r2SCAN with HSE06 band edges predicts that the point defect Si_O in corundum (aluminum oxide) (remark: an unsure finite-size correction) has a relaxation energy (hole capture at charge +3) of 1.75 eV, a mean phonon energy (hole capture at charge +3) of 70 meV, a lower bound on the Huang Rhys factor (hole capture at charge +3) of 24.8 and a classical barrier to nonradiative capture (hole capture at charge +3) of 0.91 eV.

HSE predicts that (V_O + F) near the interface of In₀.₅Ga₀.₅As(110) with overlying Al₂O₃ (0.3 Å from Al₂O₃/In₀.₅Ga₀.₅As interface 1 on the upper (110) face of In₀.₅Ga₀.₅As, within the amorphous Al₂O₃) (remark: one site in one model) has a net spin moment (charge state +1) of 0.00 μB, a length of the F atom's shortest bond, to Al (charge state +1) of 1.787 Å and an intrinsic atomic orbital (IAO) charge of the F atom (charge state +1) of -0.48 e.

r2SCAN on HSE06 geometries gives a nearest-neighbor In_Sn–In_Sn pair in tetragonal rutile tin dioxide (charge 0, spin 1, about Cs symmetry, nucleus: In with 6 O at 2.07 to 2.23 Å, part of the defect, 2.23 Å from the atom with the most spin) a quadrupole coupling eQVzz/h of ¹¹⁵In of -108 MHz and a net spin on the atom (in its Voronoi cell) of -0.006 electrons.

r²SCAN gives the point defect Mn_Al in zinc-blende aluminum arsenide in F-43m, no. 216 (lowest formation energy configuration for each q) (remark: not checked against measurements) a relaxation volume (charge -1, Fermi level at the valence band top) of 4.4 Å³, a relaxation volume (charge -1, Fermi level at the conduction band bottom) of 7.5 Å³, a slope of the formation energy with tensile biaxial strain in the (001) plane (charge -1, Fermi level at the valence band top) of -22 meV/% and a slope of the formation energy with tensile strain under uniaxial stress along [110] (charge -1, Fermi level at the valence band top) of -11 meV/%.

PBEsol on HSE06 geometries predicts that the point defect Co_Ge in rutile germania in P4₂/mnm, no. 136 (charge -2, spin 3/2, about D2h symmetry, nucleus: Ge with 6 O at 1.81 to 1.96 Å, 3.4 Å from the atom with the most spin, mean of 4 alike) has a quadrupole coupling eQVzz/h of ⁷³Ge of -11.6 MHz and a net spin on the atom (in its Voronoi cell) of 0.003 electrons.

r²SCAN predicts that an O atom (bonded to 4 In; 3.06 Å from the defect) at an O vacancy holding one H (charge +1; as H on metal; the missing O was bonded to 4 In; nearest metals In at 2.0 Å, In at 2.1 Å, In at 2.2 Å, In at 2.9 Å and In at 3.5 Å) in In₂O₃ in the amorphous state (remark: not checked against measurements; a learned potential made the glass; without the cell's charged background, about 0.2 eV higher per unit of positive charge; with the core hole its sign may differ) has an initial-state O 1s binding-energy shift (relative to its element's mean in the defect-free film) of -0.13 eV and an initial-state O 1s binding-energy shift (relative to the same atom without the defect) of 0.05 eV.

RPBE//rev-vdW-DF2 gives Mo(acac) + O → Mo + CH₃C(O)₂CHC(CH₃)O, all species adsorbed, on Mo(111) (acac: acetylacetonate) (remark: this method puts whole depositions too far uphill) a reaction energy (each species adsorbed separately) of 0.49 eV.

r2SCAN+rVV10 predicts that a surface Ti atom (bonded to 5 N, and to C of the adsorbate; 0.1 Å below the adsorbate-free surface's top heavy atom; one of 4 alike) beside intact adsorbed CoCp(CO)2 on bare (100) face of TiN (0.86 nm⁻² coverage) (remark: partly dissociated, with a bond stretched by over 18%) has a shortest bond length Ti-N of 2.05 Å, a longest bond length Ti-N of 2.13 Å and a bond length Ti-C (to the adsorbate) of 2.63 Å.